Calculations on zinc on the gallium site (ZnGa) in beta-gallium(III) oxide (charge 0, spin 1/2, on the Ga site with 4 O at a mean 1.84 Å, about Cs symmetry, nucleus: Ga with 6 O at 1.88 to 2.10 Å, 4.35 Å from the atom with the most spin, mean of 2 alike) with r2SCAN on HSE06 geometries (remark: the sign means little, as η is near 1) yield a ⁶⁹Ga quadrupolar coupling constant C$_Q$ of 15.6 MHz.

With r2SCAN ΔSCF on r2SCAN+rVV10 geometries, we obtain for an I atom (in H2ISi; bonded to Si) of the adsorbed product of the step Si-H* + SiH2I2 → Si-SiH2I* + HI on hydrogen-passivated Si(100)-2×1 surface with a single H on every dimer atom (coverage 0.85 per nm²) (remark: its lab check passed, but had no case like this; the product may have lower forms) a binding energy E$_b$ of the iodine 3d5/2 level with respect to the vacuum level of the surface without adsorbates (calibrated to one measured line) of 624.78 eV.

Calculations on RhO(acac)* → Rh(acac)* + O* on the Rh(111) surface (acac: acetylacetonate) with rev-vdW-DF2 (remark: this method puts whole depositions too far uphill) yield an energy of reaction with all species adsorbed separately of 0.29 eV.

Calculations on gaseous GaMe2(NMe3)⁻ (singlet, anion of: dimethyl(trimethylamine)gallium) with ωB97X-D3(BJ) yield a zero-point energy of 5.197 eV.

Calculations on niobium on the silicon site (NbSi) in 4H-silicon carbide (on the quasi-cubic site of Si, net spin 0 μB at charge +1 and 1 μB at charge 0) with r2SCAN + one-dimensional multiphonon theory with HSE06 coupling (remark: other routes probably dominate; depends on where the coupling is taken; such values missed their lab check badly, and real capture can be far faster) yield a direct MPE electron capture cross section at 300 K (initial charge +1) of 1.6e-16 cm².

Calculations on an As DB (AsGaIn back-bonded) near Al$_2$O$_3$/In$_{0.5}$Ga$_{0.5}$As(001) with As termination (1.3 Å into the In0.5Ga0.5As from interface 1, the upper As-terminated (001) face of In0.5Ga0.5As against Al2O3, total charge 0, reaction: As-H + HF → As-F + H2) with HISS (remark: one path at one site in one model; an end point may not be fully relaxed; the path dips below its start; not checked against measurements) yield an energy of the final state relative to the initial state of 0.33 eV.

Calculations on Y on Pb's site in Pb2ZrTiO6 [R3m] (on the 3a site with 9 O neighbours at a mean 2.77 Å) with r2SCAN with HSE06 band edges (remark: a further charge may be stable; this method missed its lab check) yield an only stable charge state q of 1 e.

With transition-state theory on rev-vdW-DF2//r2SCAN+rVV10 (no better than guessing on published processes), we obtain for the initial uptake of bis(acetylacetonato)dioxomolybdenum with no inhibitor on bare Mo(110) versus amorphous Ta2O5 with 4.7 OH per nm² (precursor at 10 Pa) (remark: this method missed its lab check on sticking probabilities; first steps on ideal surfaces, not a film's selectivity; one patch of a glass that a learned potential made; the slab has a lower form; this approach missed its lab check on selectivity; uptake on Mo(110) may be too high; uptake on Ta2O5 may be too high) an orders of magnitude by which uptake on Mo(110) is faster than on Ta$_2$O$_5$ at 150 °C of 0.0, an orders of magnitude by which uptake on Mo(110) is faster than on Ta$_2$O$_5$ at 250 °C of 0.0 and an orders of magnitude by which uptake on Mo(110) is faster than on Ta$_2$O$_5$ at 350 °C of 0.0.